Calculated properties

Calculations on ordered In0.25Ga1.75Se5 (space group Cm) with rev-vdW-DF2 yield a volume of 25 Å³ per atom.